With PBEsol on r2SCAN geometries, we obtain for manganese on the nickel site (Mn_Ni) in NiSi in Pnma (remark: not checked against measurements) a solution energy (against bulk Mn and bulk Ni) of 0.50 eV.
Calculations on interstitial phosphorus (P_i) in Al2Cu in I4/mcm (minimum-energy configuration, P uptake from P2 gas) with PBEsol on rescaled r2SCAN geometries (remark: not checked against measurements) yield a solution energy (without zero-point energy) of -0.07 eV and a solution energy (with zero-point energy from r2SCAN) of -0.03 eV.
Calculations on W on Zr's site in ZrB2 in P6/mmm with PBEsol on r2SCAN geometries (remark: not checked against measurements; may not be converged with the cell's size) yield a solution energy (against bulk W and bulk Zr) of 2.66 eV.
With r2SCAN+rVV10 on r2SCAN geometries, we obtain for Ru_i in amorphous HfAl2O5 (+3 charge state, Fermi level at the middle of the gap, averaged over supercells using the most stable site in each) (remark: not checked against measurements; a learned potential made the glass; the glass settled further in some cells) a solution energy (against bulk Ru) of 3.38 eV and a solution energy (against a free Ru atom) of -3.29 eV.
Calculations on the bound O–vacancy pair, with the vacancy on the Sc site, in AlSc in Pm-3m (O adjacent to 2 Al and 3 Sc, including the cost of creating the Sc vacancy, relative to gas-phase O2 and pure scandium) with r2SCAN+rVV10 on rescaled r2SCAN geometries (remark: not checked against measurements; a site further from the vacancy may bind it more) yield a solution energy (without zero-point energy) of -3.67 eV and a solution energy (with zero-point energy from r2SCAN) of -3.64 eV.
With optB86b-vdW on r2SCAN geometries, we obtain for interstitial Ru in Ti2N in P42/mnm (remark: not checked against measurements; a lower, disordered structure isn't counted) a solution energy (against bulk Ru) of 4.26 eV.
Calculations on tin on the aluminum site (Sn_Al) in AlNi in Pm-3m with PBEsol on r2SCAN geometries (remark: not checked against measurements) yield a solution energy (against bulk Sn and bulk Al) of 1.47 eV.
With r2SCAN+rVV10, we obtain for one H2 molecule in vitreous Si4O5N2 (most stable location in one simulation box, center-to-nearest-atom distance in undisturbed glass: 2.85 Å, shortest contact: H···O 2.72 Å) (remark: not checked against measurements; a learned potential made the glass) a solution energy (from the free gas, negative if bound) of -0.12 eV and a zero-point correction to the solution energy of 0.06 eV.
Calculations on one CH4 molecule in amorphous SiO2 (at one cell's lowest site, centred 3.38 Å from the nearest atom of the undisturbed glass, closest contact H to O 2.82 Å) with rev-vdW-DF2 on r2SCAN+rVV10 geometries (remark: not checked against measurements; a learned potential made the glass) yield a solution energy (from the free gas, negative if bound) of -0.30 eV.
Calculations on iron on the aluminum site (Fe_Al) in Al3Sc in Pm-3m with r2SCAN (remark: not checked against measurements) yield a solution energy (against bulk Fe and bulk Al) of 0.48 eV.
Calculations on silicon at a substitutional site (Si_Rh) in Rh in Fm-3m with PBEsol on r2SCAN geometries (remark: not checked against measurements) yield a solution energy (against bulk Si) of -1.48 eV.
Calculations on Rh on Si's site in TiSi2 in Fddd with r2SCAN (remark: not checked against measurements) yield a solution energy (against bulk Rh and bulk Si) of 0.89 eV.